DFT results

When the (112) surface of Nb₄CrSi₃ (space group I4/mcm, tetragonal) (no spin) is calculated with PBEsol, the surface energy is 2.69 J/m2.

We ran r2SCAN+rVV10 on the (105) surface of HgSn₂Bi₂ (space group I4/mmm, tetragonal) and found that its surface energy is 0.28 J/m2.

We ran r2SCAN on the (100) surface of MgCdGa₄S₈ (space group P-4, tetragonal) and found that its surface energy is 0.76 J/m2.

We ran r2SCAN on the (111) surface of TaMnPd6 (space group P4/mmm) and found that its surface energy is 1.98 J/m2.

We ran r2SCAN+rVV10 on the (11-20) surface of Zn₃Al₂SeS₅ (space group R3, rhombohedral) and found that its surface energy is 0.72 J/m2.

When the (11-20) surface of CaIn10O16 (space group R3m) is calculated with r2SCAN, the surface energy is 1.18 J/m2.

We ran r2SCAN+rVV10 on the (211) surface of bcc SF₆ (space group Im-3m, cubic) and found that its surface energy is 0.04 J/m2.

When the (101) surface of CuHg₂GaTe₄ (space group I-42m, tetragonal) is calculated with r2SCAN+rVV10, the surface energy is 0.39 J/m2.